DFT results

[r²SCAN+rVV10] CF2 adsorbed on bare α-quartz SiO2(0001), closed by siloxane bridges, coverage 0.70 per nm², intact (remark: not checked against measurements): adsorption energy, defined as E(adsorbate/surface) − E(surface) − E(free adsorbate) = -0.20 eV